α-cristobalite SiO2(101) with 4.9 single silanols per nm², reaction Al-O-H* + SiMe3(NMe2) → Al-O-SiMe3* + HNMe2 (next cycle's ligand exchange; following O-H* + AlMe3 → O-AlMe2* + CH4 and then O-AlMe2* + H2O → O-AlMe(OH)* + CH4 and then O-AlMe(OH)* + H2O → O-Al(OH)2* + CH4; the grafted Al is bonded to one O and one OH of the surface), 1.63 nm² cell | rev-vdW-DF2//r²SCAN+rVV10 (remark: r2SCAN+rVV10 missed its lab check on barriers; a higher saddle may lie on the way; the barrier may be largely the molecule's release from another site; the saddle covers only a later part of the step; the starting surface has a lower form) | activation barrier (from the adsorbed state): 1.12 eV | transition-state energy (relative to the separated reactants): -0.03 eV
Ge(111), with one H on each top Ge atom, etch step (*Ge)SiH2Cl + H(g) → *Ge• + SiH3Cl(g) (H• breaking the last Si-Ge back bond, from the Si side), 1.25 nm² cell | r²SCAN+rVV10 (remark: this method missed its lab check on barriers; no saddle was found; semilocal DFT tends to lower or remove radicals' barriers) | activation barrier (from the start of the path): 0.00 eV | overall barrier (largest rise from any state to a later one, desorption included): 0.25 eV
bare Si(100)-p(2×2) with asymmetric dimers, reaction Zr(NEtMe)4 → Zr(NEtMe)3* + NEtMe* (dissociative adsorption), in-plane supercell area of 1.18 nm² | RPBE//r²SCAN+rVV10 (remark: r2SCAN+rVV10 missed its lab check on barriers; a higher saddle may lie on the way; crowded by its periodic images; the saddle covers only a later part of the step) | activation barrier (from the adsorbed state): 0.80 eV | transition-state energy (relative to the separated reactants): -0.24 eV